Computed values

compound; system; theory; remark; result
gaseous GaMe(hfac); name: (hexafluoroacetylacetonato)(methyl)gallium; G0W0@ωB97X-D3(BJ)//ωB97X-D3(BJ); not checked against measurements; "binding energy of occupied level 1 (counted from the highest, with levels of like energy grouped) 7.3 eV; binding energy of occupied level 2 (counted from the highest, with levels of like energy grouped) 10.1 eV; binding energy of occupied level 3 (counted from the highest, with levels of like energy grouped) 10.7 eV; binding energy of occupied level 4 (counted from the highest, with levels of like energy grouped) 11.7 eV; binding energy of occupied level 5 (counted from the highest, with levels of like energy grouped) 12.7 eV; binding energy of occupied level 6 (counted from the highest, with levels of like energy grouped) 13.2 eV"
gaseous GaCl3(OMe2); name: trichloro(dimethyl ether)gallium; G0W0@ωB97X-D3(BJ)//ωB97X-D3(BJ); -; binding energy of occupied level 1 (counted from the highest, with levels of like energy grouped) 11.3 eV
gaseous SrCl2; name: strontium dichloride; G0W0@ωB97X-D3(BJ)//ωB97X-D3(BJ); -; binding energy of occupied level 1 (counted from the highest, with levels of like energy grouped) 10.7 eV
gaseous ReOCl2; name: dichlorooxorhenium; G0W0@ωB97X-D3(BJ)//ωB97X-D3(BJ); not checked against measurements; "binding energy of occupied level 1 (counted from the highest, with levels of like energy grouped) 8.9 eV; binding energy of occupied level 2 (counted from the highest, with levels of like energy grouped) 9.2 eV; binding energy of occupied level 3 (counted from the highest, with levels of like energy grouped) 9.3 eV; binding energy of occupied level 4 (counted from the highest, with levels of like energy grouped) 12.5 eV; binding energy of occupied level 5 (counted from the highest, with levels of like energy grouped) 12.7 eV; binding energy of occupied level 6 (counted from the highest, with levels of like energy grouped) 12.9 eV"